Simulation summary

| Crystal | Space group | Functional | Remark | Bulk modulus [GPa] |
|---|---|---|---|---|
| Ni3MoAl2B4 | Cm | SevenNet-l3i5 (machine-learned potential) | doubtful: it relaxed to a cell whose proportions differ from the given one's by over 8% | 191 |